{"formula": "Pt_6/m-HfO2(-111) with 2.3 terminal OH/nm² and 2.3 bridging OH/nm²", "case": "most stable configuration found, no reaction with the surface", "xc": "r²SCAN+rVV10", "remark": "this method missed its lab check; rests on an intact structure that is metastable against reacting with the surface", "binding energy per atom against isolated adatoms (positive if bound) [eV]": 0.50, "energy to detach one atom as an isolated adatom [eV]": 0.75, "energy per atom relative to the bulk metal [eV]": 1.73, "binding energy per atom against free atoms (positive if bound) [eV]": 4.38, "energy to split into adsorbed clusters of 4 and 2 atoms [eV]": 1.98, "energy to split into adsorbed clusters of 3 and 3 atoms [eV]": 1.78}
{"formula": "amorphous In-Ga oxide (In:Ga = 1:2)", "case": "O atom (bonded to 2 In and 1 Ga; to 3 In and 1 Ga without the defect; 1.56 Å from the defect) at interstitial H (charge -1; as a hydroxyl; nearest metals In at 2.5 Å, In at 2.5 Å, In at 2.5 Å, Ga at 2.9 Å and Ga at 3.1 Å)", "xc": "LAK on r²SCAN geometries", "remark": "such values missed their lab check; a learned potential made the glass; metals trap two of the electrons, and in HSE06 such forms are almost never as stable as charge +1; includes a lasting rearrangement of the glass", "quadrupole coupling C_Q of ¹⁷O [MHz]": 3.69}
{"formula": "β-Ga2O3", "sg": "C2/m, #12", "case": "Li_{Ga}, charge 0, spin 1, on the Ga site with 4 O at a mean 1.84 Å, about C1 symmetry, nucleus: O with 3 Ga at 1.85 to 1.93 Å, 2.72 Å from the atom with the most spin", "xc": "HSE06 hybrid DFT", "isotropic ¹⁷O hyperfine coupling a [MHz]": -3.89, "axial ¹⁷O hyperfine coupling b (A∥ = a + 2b) [MHz]": -3.17, "quadrupole coupling eQVzz/h of ¹⁷O [MHz]": 6.06, "field-gradient asymmetry η": 0.11, "net spin on the atom (in its Voronoi cell) [electrons]": 0.041, "net s spin on the atom (in its PAW sphere) [electrons]": 0.001}
{"formula": "SiGe oxide etching by acid hydrolysis with H3O⁺(aq) (cluster Ge(OH)3-OSiH3, Ge-O bond broken)", "case": "associative pathway, 6 additional explicit waters, etchant concentration 1 mol/L", "xc": "PBE0-D3(BJ)/SMD//B3LYP-D4", "remark": "this method missed its lab check; probably too high, as the hydronium must stay beside the bond", "Gibbs energy barrier at 25 °C (largest rise from the reactants or any minimum reached first) [kJ/mol]": 48.7, "log10 of the Eyring rate per bond in s⁻¹ (25 °C, 1 mol/L of etchant)": 4.3}
{"formula": "Co_Si substitutional defect at the (101) twin boundary in MnP-type NiSi", "case": "1 solute atom per 1.01 nm²", "xc": "r2SCAN meta-GGA", "remark": "not checked against measurements; the fracture surfaces are metastable", "Rice-Wang change in the work of separation per solute atom (negative if embrittling) (solute at its most stable site on either fracture surface) [eV]": -0.63, "change in the work of separation per area (solute at its most stable site on either fracture surface) [J/m²]": -0.10, "free-surface segregation energy from a substitutional site in bulk NiSi (negative if bound) (solute at its most stable site on either fracture surface) [eV]": -0.70}
{"formula": "TaB2", "sg": "P6/mmm", "case": "Ag migration by the vacancy mechanism, on Ta's site, paired with a vacancy of Ta", "xc": "HSE06 on r²SCAN geometries", "remark": "not checked against measurements; an upper bound; a hybrid on so coarse a k-mesh is unreliable in a metal; activation energies built on it missed their lab check", "migration barrier (within the (001) plane) [eV]": 5.89}
{"formula": "hydrogen interstitial (H_i) in amorphous In-Mg oxide with In:Mg = 5:1", "case": "simulation cell of 145 atoms, sample ID 3", "xc": "r²SCAN + transition-state theory", "remark": "a learned potential made the glass; not checked against measurements", "ratio of the proton's diffusivity to the deuteron's (at 100 °C)": 1.4, "ratio of the proton's diffusivity to the deuteron's (at 200 °C)": 1.4, "ratio of the proton's diffusivity to the deuteron's (at 300 °C)": 1.4, "ratio of the proton's diffusivity to the deuteron's (at 400 °C)": 1.4}
{"formula": "AlN", "case": "K_{Al}, charge +1, spin 3/2, about C3v symmetry, nucleus: Al with 4 N at 1.86 to 1.89 Å, 1.89 Å from the atom with the most spin, mean of 6 alike", "xc": "HSE06 hybrid DFT", "remark": "a state with opposed spins is lower; the ground state is unsure; the isotropic part lacks core polarization", "principal ²⁷Al hyperfine value (smallest in size) [MHz]": -8.87, "principal ²⁷Al hyperfine value (middle in size) [MHz]": -9.56, "principal ²⁷Al hyperfine value (largest in size) [MHz]": -9.74}
{"formula": "reaction Al(CH3)3* → Al(CH3)2* + CH3* on Al/Ni-terminated NiAl(110) precovered with 2.4 dmap per nm²", "case": "1.64 nm² cell, dmap: 1-dimethylamino-2-propoxide", "xc": "r²SCAN+rVV10//rev-vdW-DF2", "remark": "the same calculation in rev-vdW-DF2 missed its lab check on clean surfaces' barriers; the layer has a lower arrangement that the search missed; the saddle has no imaginary mode on a rigid slab; it binds differently on the clean surface; the clean surface's cell may differ in width", "energy of the transition state less that on the clean surface, both relative to the gas [eV]": 0.67}
{"formula": "the aqueous oxidation of the Si-Si bond of SiF3-Si(SiH3)2GeH3 (a cluster model of SiGe) by HO2⁻", "case": "3 further explicit waters, etchant at 1 mol/L, multistep oxidation", "xc": "PBE0-D3(BJ)/SMD//B3LYP-D4", "remark": "this method missed its lab check", "Gibbs energy of the reactant complex relative to the separated reactants (25 °C) [kJ/mol]": 21.9, "Gibbs energy of the intermediate relative to the separated reactants (adduct, 25 °C) [kJ/mol]": -51.5, "Gibbs energy of the second transition state relative to the separated reactants (Si-O forms, Si-Si breaks, O-O breaks and H transfer, 25 °C) [kJ/mol]": -30.1, "Gibbs energy of the product complex relative to the separated reactants (25 °C) [kJ/mol]": -545.6}
{"formula": "Pb adatom on Ir(111)", "xc": "r²SCAN+rVV10", "remark": "this method missed its lab check on metal adatoms", "adsorption energy from the free atom (negative if bound) [eV]": -4.599}
{"formula": "amorphous Ga-Zn oxide (Ga:Zn = 1:1)", "case": "O atom (bonded to 2 Ga and 1 Zn; 2.91 Å from the defect) at an O vacancy (charge +2; the missing O was bonded to 3 Ga; nearest metals Ga at 1.8 Å, Ga at 2.2 Å, Ga at 2.5 Å, Zn at 2.9 Å and Zn at 3.8 Å)", "xc": "r2SCAN meta-GGA", "remark": "such values missed their lab check; a learned potential made the glass; includes a lasting rearrangement of the glass", "quadrupole coupling C_Q of ¹⁷O [MHz]": 3.60, "field-gradient asymmetry η": 0.44}
{"formula": "HfO2 (polar orthorhombic Pca2₁) doped with Tm on 12.5% of the cation sublattice and charge-balanced by vacancies on 3.12% of O sites", "case": "stress-free, one Hf28Tm4O62 SQS, homogeneous ferroelectric reversal along the tetragonal-mediated path", "xc": "HSE06 on r²SCAN+rVV10 geometries", "remark": "not checked against measurements", "switching barrier [meV per formula unit]": 37.4}
{"formula": "reaction HI* → H* + I* on Rh(111) precovered with 1.3 hfac per nm²", "case": "1.57 nm² cell, hfac: hexafluoroacetylacetonate", "xc": "optB88-vdW//rev-vdW-DF2", "remark": "the same calculation in rev-vdW-DF2 missed its lab check on clean surfaces' barriers; the saddle is mainly another motion than the bond's breaking", "activation barrier from the adsorbed reactant [eV]": 0.10, "reverse activation barrier from the separately adsorbed products [eV]": 1.85}
{"formula": "rutile O2Ti", "sg": "P42/mnm, #136", "case": "Fe_{Ti}, spin magnetic moments of 5 and 4 μB in charge states -1 and -2, respectively", "xc": "HISS", "remark": "depends on the cell's size; the host also self-traps holes; such values missed their lab check", "vertical emission energy if radiative (hole capture at charge -2) [eV]": 1.95, "vertical photoionization energy (hole release from charge -1) [eV]": 3.87}
{"formula": "perfect crystal of fluorite CoSi2", "case": "normal tension on (111) at 0 K, lateral lattice clamped, no shear, smallest repeating cell (slip-free)", "xc": "RPBE", "remark": "not checked against measurements", "ideal tensile strength (the highest normal stress) [GPa]": 31.6}